DFT results

When CsNaLiCl3 [Imm2, orthorhombic] is calculated with the Bethe-Salpeter equation (on r2SCAN's bands), the Eb^BSE (lowest singlet exciton) is 1.010 eV, the energy separation from S1 to the first bright excitonic state is 0.000 meV, the E(first non-dark singlet) − E(S1) is 0.000 meV, the total oscillator strength of the lowest bright exciton is 2.80 per nm³, the lowest bright exciton oscillator strength for optimally polarised light is 8.4 per nm³ and the exciton singlet–triplet splitting is 126.6 meV.

We ran the Bethe-Salpeter equation (on r2SCAN's bands) on K2Nb2WO9 [P3m1, trigonal] (gap: HSE06) and found that its Eb^BSE (lowest singlet exciton) is 0.515 eV, its energy separation from S1 to the first bright excitonic state is 36 meV, its E(first non-dark singlet) − E(S1) is 36 meV, its total oscillator strength of the lowest bright exciton is 0.29 per nm³, its lowest bright exciton oscillator strength for optimally polarised light is 0.4 per nm³ and its exciton singlet–triplet splitting is 224.4 meV.

We ran the Bethe-Salpeter equation (on r2SCAN's bands) on KH3ClF3 [R3, rhombohedral] (gap: G0W0) and found that its Eb^BSE (lowest singlet exciton) is 1.948 eV, its energy separation from S1 to the first bright excitonic state is 0.000 meV, its E(first non-dark singlet) − E(S1) is 0.000 meV, its total oscillator strength of the lowest bright exciton is 0.79 per nm³, its lowest bright exciton oscillator strength for optimally polarised light is 2.4 per nm³ and its exciton singlet–triplet splitting is 325.5 meV.

When Sr3WO4F4 [P-43m, cubic] (gap: HSE06) is calculated with the Bethe-Salpeter equation (on r2SCAN's bands), the Eb^BSE (lowest singlet exciton) is 3.088 eV, the energy separation from S1 to the first bright excitonic state is 261 meV, the E(first non-dark singlet) − E(S1) is 261 meV, the total oscillator strength of the lowest bright exciton is 0.38 per nm³, the lowest bright exciton oscillator strength for optimally polarised light is 0.4 per nm³ and the exciton singlet–triplet splitting is 458.9 meV.

We ran the Bethe-Salpeter equation (on r2SCAN's bands) on Ga2(NH2)Cl4 [P1] and found that its Eb^BSE (lowest singlet exciton) is 0.821 eV, its energy separation from S1 to the first bright excitonic state is 0.000 meV, its total oscillator strength of the lowest bright exciton is 1.44 per nm³, its lowest bright exciton oscillator strength for optimally polarised light is 4.3 per nm³ and its ΔEST is 1093.7 meV.

When LiBa(CO3)F [P-6] is calculated with the Bethe-Salpeter equation (on r2SCAN's bands), the Eb^BSE (lowest singlet exciton) is 2.946 eV, the energy separation from S1 to the first bright excitonic state is 2210 meV, the total oscillator strength of the lowest bright exciton is 0.51 per nm³, the lowest bright exciton oscillator strength for optimally polarised light is 0.8 per nm³ and the exciton singlet–triplet splitting is 294.9 meV.

We ran the Bethe-Salpeter equation (on r2SCAN's bands) on Cs2S2O5 [P21/m] and found that its Eb^BSE (lowest singlet exciton) is 1.803 eV, its energy separation from S1 to the first bright excitonic state is 59 meV, its E(first non-dark singlet) − E(S1) is 59 meV, its total oscillator strength of the lowest bright exciton is 1.05 per nm³, its lowest bright exciton oscillator strength for optimally polarised light is 3.2 per nm³ and its exciton singlet–triplet splitting is 1527.6 meV.

When Cs2CuScCl6 [Fm-3m, cubic] is calculated with the Bethe-Salpeter equation (on r2SCAN's bands), the Eb^BSE (lowest singlet exciton) is 0.802 eV, the energy separation from S1 to the first bright excitonic state is 19 meV, the total oscillator strength of the lowest bright exciton is 0.13 per nm³ and the lowest bright exciton oscillator strength for optimally polarised light is 0.1 per nm³.